[PW91] LaAuIn in P-62m: N(E) within ~0.2 eV of E_F = 0.512 states/eV per atom
[MACE-MPA-0 (machine-learned potential)] Mg4HfSiO8 in C2/m, monoclinic, at 4 GPa: volume = 10.7 Å³ per atom